Compound & System & Theory & Remark & E$_{seg}$ from layer 9 to layer 4 between dimer rows, negative if favourable [eV] \\
\hline
H-terminated Si(001)-(2×1) under −3.0% biaxial strain & neutral S atom on Si's site, periodic cell with a 2.22 nm² cross section & HSE06-D3(BJ)//r²SCAN+rVV10 & r2SCAN+rVV10 missed its lab check; a carrier lies partly on the slab's underside; includes a rearrangement of the surface; its electronic state is in doubt; the dopant has lost some of that site's bonds & -0.09 \\